At the r2SCAN meta-GGA level, cubic V6ReIr (Pm-3, #200) shows a magnetization M of 0.00 μ_B/atom. According to HSE06 hybrid DFT, Cs2AgYF6 (Fm-3m) has a magnetization M of 0.00 μ_B/atom.